First-principles data

Crystal & Symmetry & Case & Functional & Result \\
\hline
Bi4Se3Te3 & - & sheet & r2SCAN meta-GGA & average nearest-neighbor distance 2.993 Å; height difference Δz between the highest and lowest atoms 7.320 Å; cell length a 4.275 Å; unit cell dimension b 7.405 Å; mean distance d$_{avg}$ of the 6 nearest atoms from the Bi site 3.054 Å \\
BaSc2SnO6 & P4/mmm & on the lattice of BaAl2SnO6 & GGA-PBEsol & average nearest-neighbor distance 2.017 Å; mean distance d$_{avg}$ of the 6 nearest atoms from the Sc site 1.897 Å \\
cubic BaSnO3 & Pm-3m & +1.5% uniaxial strain along [110], other dimensions held & GGA-PBEsol & average nearest-neighbor distance 2.239 Å; smallest first-neighbour distance of oxygen 2.062 Å; longest O–X distance (X = first-shell neighbor) 2.077 Å \\
Ga$_{2}$AlSb$_{3}$ & Imm2, no. 44 & +3.6% equibiaxial strain in (001), other strain components zero & GGA-PBE & average nearest-neighbor distance 2.756 Å; smallest first-neighbour distance of gallium 2.755 Å; longest Ga–X distance (X = first-shell neighbor) 2.760 Å \\
NiSe & P63/mmc & on the lattice of NiS & GGA-PBEsol & average nearest-neighbor distance 2.340 Å; mean distance d$_{avg}$ of the 6 nearest atoms from the Se site 2.340 Å \\
AuBi8Sb & C222 & on the lattice of AuSn8Sb & GGA-PBE & average nearest-neighbor distance 2.976 Å; mean distance d$_{avg}$ of the 6 nearest atoms from the Bi site 3.182 Å \\
PtGaAl & R$\bar{3}$m, no. 166 & at the lattice parameters of AuGaAl & GGA-PBEsol & average nearest-neighbor distance 2.591 Å; mean distance d$_{avg}$ of the 8 nearest atoms from the Pt site 2.615 Å \\
HfTaW & Imma, no. 74 & at the lattice parameters of HfVW & GGA-PBE & average nearest-neighbor distance 2.783 Å; mean distance d$_{avg}$ of the 6 nearest atoms from the Ta site 2.636 Å \\
PtPdNi$_{2}$Ge$_{4}$ & Pm, no. 6 & +2% equibiaxial strain in (001), other strain components zero & r2SCAN meta-GGA & average nearest-neighbor distance 2.443 Å; smallest first-neighbour distance of platinum 2.429 Å; longest Pt–X distance (X = first-shell neighbor) 2.962 Å \\
ordered Ge$_{1.5}$Si$_{1.5}$N$_{4}$ & P$\bar{6}$, no. 174 & +2.4% equibiaxial strain in (11$\bar{2}$0), other strain components zero & GGA-PBE & average nearest-neighbor distance 1.806 Å; smallest first-neighbour distance of germanium 1.873 Å; longest Ge–X distance (X = first-shell neighbor) 1.908 Å \\
AsSbSeTe$_{2}$ & - & free-standing 2D crystal & GGA-PBE & average nearest-neighbor distance 2.769 Å; height difference Δz between the highest and lowest atoms 7.202 Å; cell length a 4.096 Å; unit cell dimension b 7.142 Å; mean distance d$_{avg}$ of the 6 nearest atoms from the As site 2.923 Å \\
Sn$_{3}$PO$_{4}$F$_{3}$ & R3, no. 146 & +1.6% uniaxial deformation along [1$\bar{1}$00], cell otherwise fixed & GGA-PBE & average nearest-neighbor distance 1.865 Å; smallest first-neighbour distance of fluorine 2.117 Å; longest F–X distance (X = first-shell neighbor) 2.335 Å \\
TaNbO$_{5}$ & P2/m, no. 10 & under +3.38% shear between [010] and [100] & GGA-PBEsol & average nearest-neighbor distance 1.893 Å; smallest first-neighbour distance of niobium 1.845 Å; longest Nb–X distance (X = first-shell neighbor) 2.209 Å \\
B$_{2}$NP & R3m, no. 160 & at the lattice parameters of B$_{2}$NAs & GGA-PBE & average nearest-neighbor distance 1.751 Å; mean distance d$_{avg}$ of the 4 nearest atoms from the P site 1.948 Å \\
Cd2WMoO8 & P2 & +2.4% uniaxial strain along [001], other dimensions held & GGA-PBEsol & average nearest-neighbor distance 1.904 Å; smallest first-neighbour distance of molybdenum 1.772 Å; longest Mo–X distance (X = first-shell neighbor) 1.920 Å \\
Li3AlAs2Mo2O14 & P-1 & +2.4% uniaxial strain along [001], other dimensions held & GGA-PBE & average nearest-neighbor distance 1.803 Å; smallest first-neighbour distance of lithium 2.079 Å; longest Li–X distance (X = first-shell neighbor) 2.441 Å \\